At the r2SCAN-D4//ωB97X-D3(BJ) level, gaseous WBr2 (name: tungsten dibromide) shows a triplet energy relative to the quintet (without ZPE) of 0.72 eV. According to hybrid DFT (HSE06), amorphous indium gallium oxide (3:1 In:Ga) with one O replaced by N (at an O position whose bonds to In were 2.13, 2.21, 2.31 and 2.64 Å long before the defect was created) (remark: a learned potential made the glass; not checked against measurements, and a related check on crystals missed; one site in one model) has a (+1/-1) thermodynamic transition level above the valence band edge of 1.80 eV. At the rev-vdW-DF2 level, CH2CH adsorbed on Si-terminated NbSi2(10-12) shows a net atoms-in-molecules (AIM) charge of the adsorbate of -1.22 e, an adsorption-induced work function change at a coverage of one adsorbate per 1.53 nm² of -0.28 eV and a maximum harmonic vibrational wavenumber of the adsorbate of 3043 cm⁻¹. According to scalar-relativistic r2SCAN, an isolated pair of neutral V and Ta atoms (lowest electronic state found, classical scattering by the repulsive part of the potential, Ta striking V at rest, by laboratory energy) (remark: not checked against measurements) has a nuclear stopping cross section per target atom at a projectile energy of 455 eV of 598 eV Å², a nuclear stopping cross section per target atom at a projectile energy of 1366 eV of 1190 eV Å², a nuclear stopping cross section per target atom at a projectile energy of 4552 eV of 2310 eV Å² and a nuclear stopping cross section per target atom at a projectile energy of 13656 eV of 3750 eV Å². According to HSE06//r2SCAN+rVV10, originally adsorbate-free Si(100) with buckled dimer rows in p(2×2) order, with 1.7 F nm⁻² added by adsorption (1.18 nm² surface cell) (remark: r2SCAN+rVV10 missed its lab check on level shifts) has a vacuum level offset between the modified and unmodified surfaces (modified minus unmodified), referenced to the bulk-like region of the slab of 0.33 eV. According to DFT (r2SCAN), GaAs (F-43m) with Si on 3.12% of the Ga sites (6.9×10²⁰ cm⁻³) (periodic array of neutral dopants, at the undoped r2SCAN lattice, no spin-orbit coupling) (remark: the same calculation in HSE06 missed its lab check) has a calculated doping-induced change in the separation of the host-like conduction and valence band edges of -0.049 eV. According to RPBE//rev-vdW-DF2, the reaction BHOC(CH3)(CHC(CH3)(O))* → acac* + BH* on Ru(0001) (acac: acetylacetonate) (remark: not checked against measurements) has a reaction energy with each species adsorbed separately of 0.56 eV. At the optB88-vdW//rev-vdW-DF2 level, CH3C(CH2)CH2(ads) → CH3C(CH)CH2(ads) + H(ads) on IrAl(110) with mixed Al/Ir termination (remark: not checked against measurements) shows a reaction energy with each species adsorbed separately of 0.12 eV. At the RPBE on rescaled rev-vdW-DF2 geometries level, W in place of one Si atom 1.9 Å below the Si-terminated PtSi(011) surface (axes b < a < c) (remark: the same calculation in rev-vdW-DF2 missed its lab check on pure metals) shows a substitution energy of W for Si relative to bulk W and bulk Si of 2.91 eV and an energy of the impurity at this site relative to the same kind of site 5.1 Å deep (negative means more stable here) of -0.56 eV. According to ωB97M(2)//PBE0-D3(BJ), the gas-phase reaction Nb(OiPr)5 → NbH(OiPr)4 + Me2CO (remark: not checked against measurements) has a ΔH(298 K) of reaction of 175.8 kJ mol⁻¹. At the r2SCAN+rVV10 level, perovskite SrTiO3 with 1 Zr for Ti in 4 formula units ((001) film at +3% biaxial strain, space group P1) (remark: not checked against measurements; for one orientation of the dopants; its symmetry isn't settled) shows a strain energy relative to the unstrained cell of 90.0 meV per formula unit and a mean in-plane stress σ∥ (tension positive) of 6.0 GPa. At the a collision-limit estimate on PBE0-D3(BJ) level, the gas-phase reaction Rh(acac)(chd) → Rh(chd) + acac (acac: acetylacetonato, chd: 1,3-cyclohexadiene) (remark: not checked against measurements; a structure keeps a stray imaginary mode) shows a log10 of an upper bound on the high-pressure rate constant in s⁻¹ at 200 °C of -26.2, a log10 of an upper bound on the high-pressure rate constant in s⁻¹ at 300 °C of -17.9 and a log10 of an upper bound on the high-pressure rate constant in s⁻¹ at 400 °C of -12.0. According to DFT (r2SCAN), zirconium substituting for germanium (ZrGe) in rutile GeO2 (space group P42/mnm) has an unpaired electron number in the q = +1 state of 1 and an unpaired electron number in the q = 0 state of 0.0. At the r2SCAN ΔSCF level, an In atom (with a share of the trapped electrons; neighbours O at 2.09, 2.14 and 2.18 Å; nearest metal In at 2.90 Å; 3.9 Å from the defect) at an O vacancy holding one H (charge -1; as H on metal; the missing O was bonded to 2 Ga and 1 Zn; nearest metals Ga at 1.8 Å, Ga at 1.9 Å, Zn at 2.4 Å, Zn at 3.1 Å and Zn at 3.3 Å) in InGaZnO4 in a low-density amorphous state at 5.24 g/cm³ (remark: not checked against measurements; a learned potential made the glass; metals trap two of the electrons, and in HSE06 such forms are almost never as stable as charge +1; without the cell's charged background, about 0.2 eV higher per unit of positive charge) shows a XPS chemical shift ΔEb of the In 3d level relative to its mean in the defect-free film of -0.55 eV. At the DFT (r2SCAN) level, an O atom (bonded to 2 In and 1 Ga at 1.91 to 2.13 Å) in amorphous mixed oxide of indium, gallium and zinc in the atomic proportions 4:1:1 (quenched, defect-free, sample ID 4) (remark: such values missed their lab check; a learned potential made the glass) shows a ¹⁷O NMR quadrupolar coupling parameter C_Q of 4.57 MHz and an asymmetry ηQ of the quadrupole coupling tensor of 0.04. At the rev-vdW-DF2 level, SiI3N(C(CH3)(NCH3))(CH3) adsorbed on Si-terminated MnP-type RhSi(011) (axes b < a < c) (remark: a lower, chelated state may have been missed) shows a smallest bond length between N of the adsorbate and Si of the surface of 1.92 Å, a smallest bond length between I of the adsorbate and Rh of the surface of 2.82 Å, a longest C–N bond in the adsorbed species of 1.48 Å, a C-C bond length of the adsorbed species of 1.50 Å, a d(N–Si) in the adsorbate of 1.83 Å and a longest Si–I bond in the adsorbed species of 2.62 Å. At the DFT (r2SCAN) level, vacancy-mediated tungsten diffusion in Mo2N (space group I41/amd) (substitutional on the Mo site, paired with V_Mo) (remark: this method missed its lab check; the host's order may not be its lowest; the perfect host can distort, which makes this less sure; may not be converged with the cell's size; a lower path may be missing) shows an activation energy of diffusion at a fixed vacancy concentration of 2.93 eV. According to hybrid DFT (HSE06), a Si atom (bonded to 3 O at 1.62 to 1.64 Å and 1 Si at 2.35 Å; 1.3 Å from the defect's centre; 4.7 Å into the amorphous SiO2 from the interface) at an O vacancy (charge 0; 4.0 Å into the amorphous SiO2 from the interface) in a stack of Si3N4 capped with SiO2 (remark: one small model of the interface) has an IAO-derived net atomic charge q(Si) in the ground state of 1.42 e. According to HSE06 on r2SCAN geometries, an In atom (neighbours O at 2.03, 2.11, 2.15, 2.20 and 2.31 Å; H at 2.35 Å; nearest metal Zn at 2.85 Å; 2.35 Å from the defect) at interstitial H (charge 0; as H on metal; nearest metals Zn at 1.8 Å, Zn at 2.0 Å, In at 2.3 Å, In at 3.0 Å and Zn at 3.1 Å) in amorphous InZnO_x (In/Zn = 1/3) (remark: a learned potential made the glass; the structure isn't a minimum in HSE06; this form is never the stable one in HSE06) has a local s spin magnetization inside the PAW sphere of -0.004 electrons, an atomic p spin population (PAW sphere) of -0.004 electrons and a d contribution to the atomic spin moment inside the PAW sphere of 0.004 electrons. At the DFT (r2SCAN) level, interstitial Pd in C (space group Fd-3m) shows a nearest-neighbour Pd–C distance, charge state 0 of 1.81 Å and a nearest-neighbour Pd–C distance, charge state -1 of 1.79 Å. According to DD-PBE0 on r2SCAN+rVV10 geometries, the rutile polymorph of TiO2 (coherent (111) epitaxy on WO2, no misfit relaxation, film symmetry C2/c) (remark: not checked against measurements) has a calculated energy gap of 3.42 eV. At the hybrid DFT (HSE06) level, the gold interstitial (Au(i)) in quartz (O2Si) (space group P3221) (μ_tot(q = +2) = 1 μB, μ_tot(q = +1) = 0 μB) (remark: such energies were too low in their lab check) shows a photon energy of vertical emission on electron capture at charge +2, if radiative of 5.97 eV and a vertical valence-band-to-defect transition energy, initial charge +2 of 1.85 eV. According to ωB97M-V//ωB97X-D3(BJ), gaseous TiCl3(NHMe) (name: trichloro(methylamido)titanium) has an E(anion//anion) − E(anion//neutral) of -0.53 eV. According to DFT (r2SCAN), an O atom (bonded to 2 In and 2 Zn; 3.94 Å from the defect) at interstitial H (charge +1; as a hydroxyl; nearest metals Zn at 2.4 Å, Zn at 2.5 Å, In at 2.6 Å, In at 2.7 Å and In at 2.9 Å) in amorphous InZnO_x (In/Zn = 2/1) (remark: such values missed their lab check; a learned potential made the glass) has a ¹⁷O NMR quadrupolar coupling parameter C_Q of -0.67 MHz and an asymmetry ηQ of the quadrupole coupling tensor of 0.72.